Within r2SCAN, CaHf7S12 (space group C2/m) is found to have a V/N of 21.4 Å^3/atom.

B4Ga2Mo2Ta (space group Pmma) was studied in r2SCAN, where its V/N equals 10.8 Å^3/atom.